Calculated properties

Compound; Theory; Remark; Result
monolayer WTeSe stacked on monolayer PtSSe; r2SCAN+rVV10 with HSE06 band edges; -; conduction-band offset (top layer minus the bottom layer) -0.008 eV
W(110) coating on C49-type TiSi2(001); r2SCAN+rVV10; this method failed its lab check; "work of separation 4.28 J m⁻²; work of adhesion (limited to the metal's work of cohesion) 4.28 J m⁻²; Young–Dupré contact angle 85 °"
hexagonal Y5Ge3(10-10)/hexagonal MoTe2(0001); r2SCAN+rVV10; -; "shortest nearest-neighbor distance across the interface 3.03 Å; interface dipole potential -1.26 eV"
LaTe on AlGaN2(000-1); DFT-r2SCAN; -; interface energy E_int 1.79 J m⁻²
Mg(0001) coating on Mg-terminated KMgF3(001); r2SCAN+rVV10 with HSE06 band edges; -; electron injection barrier 3.21 eV
orthorhombic Mo2C(111)/monoclinic As2Te3(201) Schottky contact; r2SCAN+rVV10 with HSE06 band edges; this method failed a lab check: a barrier's change between two metals on one substrate; "electron injection barrier 0.46 eV; hole injection barrier 0.20 eV"
cubic SnTe(100)/wurtzite-derived Mg2PN3(100); r2SCAN+rVV10; -; "work of separation 0.61 J m⁻²; shortest nearest-neighbor distance across the interface 2.25 Å; interface dipole potential 1.26 eV"
ZrGe2 on Si(001); r2SCAN with HSE06 band edges; -; "electron injection barrier 0.37 eV; hole injection barrier 0.75 eV"
a-Sc0.9B0.1O1.5 on a 4H-SiC substrate; r2SCAN with hybrid band edges; "a learned potential made the glass; this method failed a lab check: barrier for electrons"; electron injection barrier 0.613 eV
CaFe2O4-type SrIn2O4(100)/hexagonal WSe2(0001); r2SCAN+rVV10; -; "work of separation 0.62 J m⁻²; shortest nearest-neighbor distance across the interface 2.76 Å; interface dipole potential 0.60 eV"
a-ZrO2 with a crystalline Ir3Ag metal gate, with 7 O/nm² at the interface; DFT-r2SCAN; "a learned potential made the glass; this method failed its lab check"; gate electrode EWF 5.792 eV
monolayer PbI2 on Mo(111); r2SCAN+rVV10 with HSE06 band edges; this method failed a lab check: a barrier's change between two contacts, against spectra; hole injection barrier 2.849 eV